| Compound | Space group | Case | Functional | Remark | Theoretical widest gap in the density of states around E_F [eV] | Theoretical energy of the lowest unoccupied state relative to the highest occupied state [eV] |
|---|---|---|---|---|---|---|
| SnSi4C5 | P3m1 | neutral Si vacancy (site 3 of 4), 30-atom cell | LAK | doubtful: the moment doesn't fit the electron count, so bands are partly filled on this k-mesh | 0.315 | 0.000 |